DFT results

With r²SCAN, we obtain for zinc chloroborate boracite (remark: without LO-TO splitting) a maximum zone-center phonon frequency (no LO-TO splitting) of 1389 cm^-1.
With r²SCAN, we obtain for ordered Hf0.5Ti0.5O2 (#18) an upper limit of the phonon spectrum of 803 cm^-1, a ⟨ωph⟩ of 370 cm^-1, a Debye temperature from the mean phonon frequency of 710 K, a largest phonon DOS gap of 21 cm^-1, a ZPVE of 68.9 meV/atom and a specific heat at constant volume at 298 K of 0.389 J g⁻¹ K⁻¹.
Calculations on BaLa2S4 (#62) (T = 300 K) with r2SCAN+rVV10 yield a κL of 2.0 W/(m K), a lattice thermal conductivity κl in the absence of isotopic disorder of 2.0 W/(m K), a lattice thermal conductivity at a grain size of 100 nm of 1.5 W/(m K), a lattice thermal diffusivity of 1.4 mm²/s, a heat capacity at constant volume (Cv) of 1.41 MJ/(m³ K) and a heat-capacity-weighted anharmonic linewidth-to-frequency ratio in percent of 2.0.
With r²SCAN, we obtain for CuCrZrS4 (#8) (T = 300 K) a median heat-carrier speed in the most thermally conductive direction of 2.3 km s⁻¹ and a median lifetime of heat-carrying phonons along the direction of highest thermal conductivity of 11 ps.